First-principles data

BaHfF6 (space group P4_2/mcm) by r2SCAN meta-GGA => density 5.25 g/cm³, energy above competing phases 46 meV/atom, cohesive energy 5.85 eV/atom
NaLuCl4 (space group P2/c) by r²SCAN+rVV10 => formation energy -2.47 eV/atom
MgPdIn (space group I4mm) by r²SCAN+rVV10 => formation energy -0.53 eV/atom
CaLa3Co3C3 (space group Imm2) by r2SCAN meta-GGA => calculated band gap 0.00 eV
EuLuAl2O6 (space group Pmc21) by r2SCAN meta-GGA => formation energy -3.44 eV/atom
ScRh3C (space group Pm-3m) by r2SCAN meta-GGA => density 9.01 g/cm³, cohesive energy 6.14 eV/atom, states at Fermi level 0.09 per eV per atom
Rb2U2O7 (space group C2/m) by r2SCAN meta-GGA => calculated least direct gap 1.91 eV
Na2SnS3 (space group Cc) by HSE06 hybrid DFT => calculated band gap 2.91 eV
SrLaTaO5 (space group C2/m) by r²SCAN+rVV10 => calculated band gap 3.90 eV
PbBi2HgTe5 (space group R3m) by r²SCAN+rVV10 => density 7.76 g/cm³, energy above competing phases 34 meV/atom, cohesive energy 2.65 eV/atom
PtS2Br6 (space group P-1) by r²SCAN+rVV10 => formation energy -0.19 eV/atom
KCaBiI6 (space group P312) by vdW-DF-cx => formation energy -1.00 eV/atom
GdMnGe2O7 (space group Cmme) by r²SCAN+U => volume 11.5 Å³/atom
double perovskite Ba2LuNbO6 by r2SCAN meta-GGA => volume 14.8 Å³/atom
TaIrSi (space group F-43m), compare: structure by RPBE against the same structure => energy in RPBE above the lower structure in its try's report 69 meV per atom
LiCu2CoO4 (space group P2/m) by r²SCAN+U => volume 8.9 Å³/atom
Pr2Ti2O5S2 (space group I4/mmm) by r2SCAN meta-GGA => formation energy -3.16 eV/atom
Tb2PtAuZn2 (space group Pmc2_1) by DFT (PBE) => shear modulus 25.9 GPa, Young's modulus 71 GPa
Cr3CN2 (space group R-3m) by DFT (PBE) => shear modulus 231 GPa, Young's modulus 567 GPa
Y4Zr3O12 (space group P-1) by DFT (PBEsol) => calculated least direct gap 4.36 eV
RbBePO4 (space group Pna21) by r2SCAN meta-GGA => calculated band gap 5.97 eV
MoSeI (space group F-43m) by rev-vdW-DF2 => calculated band gap 0.89 eV
Mn2CuBe6 (space group P-3m1) by r2SCAN meta-GGA => density 4.50 g/cm³, energy above competing phases 34 meV/atom, cohesive energy 3.85 eV/atom, states at Fermi level 0.29 per eV per atom
CdFeVO5 (space group C2/c) by r²SCAN+U => net magnetic moment 0.00 μB/atom